Simulation summary

N12 gives Li14MnCuO9 (P3) (remark: doubtful: it includes the strain energy of another functional's geometry) an alloy formation enthalpy from the P3̄ parent compounds Li₁₄Mn₂O₉ and Li₁₄Cu₂O₉ of -18.86 meV/atom.